First-principles data

Compound	Space group	System	Theory	Remark	Result
tetragonal ordered LaMnGe0.5Si0.5	P4mm	-	r2SCAN+SOC	-	local orbital moment on Mn for spin quantisation along the c axis 0.004 μB; orbital moment μ_L of Mn for spins parallel to the a axis 0.003 μB
YCu4Co3O12	Im-3	-	r2SCAN+U	-	main component V_zz of the EFG tensor at Y 0.00 ×10²¹ V/m²
Sc2FeGeC	P4/mmm	-	r2SCAN+SOC	-	MAE density 0.57 MJ/m³; MAE 0.28 meV per magnetic atom
Ca2AuGa3	Cm	197Au Mössbauer spectrum	r2SCAN meta-GGA	-	Au quadrupole splitting 2.23 mm/s; main component V_zz of the EFG tensor at Au 21.0 ×10²¹ V/m²; EFG asymmetry parameter η at the Au site 0.13
monoclinic Ta2Pd4Pt	C2/m	-	r2SCAN meta-GGA	-	main component V_zz of the EFG tensor at Ta 2.03 ×10²¹ V/m²; main component V_zz of the EFG tensor at Pt -22.7 ×10²¹ V/m²; EFG asymmetry parameter η at the Pt site 0.07
rhombohedral Y3ScO6	R-3	scandium-on-yttrium antisite (Sc_Y), in the growth that favours it most	r2SCAN with HSE06 band edges	further charges may be stable	E_form at the VBM (q = +2) -0.70 eV; E_form at the VBM (q = +1) -0.38 eV; E_form at the VBM (q = 0) 0.32 eV
rhombohedral Ag2Cd3P10	R3m	sulfur substituting for phosphorus (S_P), site 9b at 0.18 0.82 0.24	DD-RSH-CAM	further charges may be stable	(+/−) transition level above the valence band 1.18 eV; (+/−) transition level below the conduction band 0.29 eV
BiSnSbO6	P312	Sn on Sb's site, in the growth that favours it most	r2SCAN with HSE06 band edges	-	ΔH_f (E_F = E_VBM + E_g/2) 0.12 eV